First-principles data

We ran DFT-PBEsol on a neutral silicon antisite on the rhodium site (Si_Rh) in Rh3SiZr2 in R-3m (relative to the pure elements, supercell of 24 atoms) and found that its energy of formation is 0.34 eV.

We ran r2SCAN+SOC on a neutral As-on-P antisite in Al2PAs in R-3m (32-atom cell, from the pure elements) (remark: doubtful: it includes the strain energy of another functional's geometry) and found that its energy of formation is 0.27 eV.

When a neutral missing platinum atom (V_Pt) in PtRh2 in P-3m1 (27-atom simulation cell, Pt-rich chemical potentials) is calculated with DFT-r2SCAN, the energy of formation is 1.24 eV.

When a neutral native selenium interstitial (Se_i) in ordered WSe1.5Te0.5 in Pmm2 (relative to the pure elements, supercell of 24 atoms) is calculated with DFT-HSE06 (remark: doubtful: it includes the strain energy of another functional's geometry), the energy of formation is 2.85 eV.

We ran DFT-r2SCAN on a neutral native calcium interstitial (Ca_i) in Ag5Ca2Zn2 in P4/mmm (relative to the pure elements, supercell of 36 atoms) and found that its energy of formation is 1.41 eV.

We ran SCAN+rVV10 on a neutral copper interstitial (Cu_i) in Al3Ga4Sb7 in R3 (relative to the pure elements, supercell of 28 atoms) (remark: doubtful: it includes the strain energy of another functional's geometry) and found that its energy of formation is 1.65 eV.

When a neutral rhodium antisite on the magnesium site (Rh_Mg) in AuMg2Rh in Fm-3m (relative to the pure elements, supercell of 32 atoms) is calculated with MACE-MPA-0 (machine-learned potential), the energy of formation is 1.55 eV.

We ran mBEEF on a neutral missing phosphorus atom (V_P) (next to 3 Al and 1 Ga) in Al3GaIn2P6 in Pm (relative to the pure elements, supercell of 24 atoms) (remark: doubtful: it includes the strain energy of another functional's geometry) and found that its energy of formation is 4.48 eV.

We ran SOGGA on a neutral Bi interstitial in ZnBi2O6 in P-31m (27-atom cell, from the pure elements) (remark: doubtful: it includes the strain energy of another functional's geometry) and found that its energy of formation is -3.45 eV.

We ran DFT (LDA) on a neutral nitrogen interstitial (N_i) in AlBNb4 in P4/mcc (relative to the pure elements, supercell of 24 atoms) (remark: doubtful: it includes the strain energy of another functional's geometry) and found that its energy of formation is -1.78 eV.

When a neutral missing scandium atom (V_Sc) (site 2 of 3) in AlN6Sc5 in Cmmm (relative to the pure elements, supercell of 24 atoms) is calculated with DFT-r2SCAN, the energy of formation is 9.91 eV.

When a neutral germanium antisite on the selenium site (Ge_Se) (3-fold site) in Cr4GeSe8 in F-43m (relative to the pure elements, supercell of 26 atoms) is calculated with DFT (LDA) (remark: doubtful: it includes the strain energy of another functional's geometry), the energy of formation is 2.32 eV.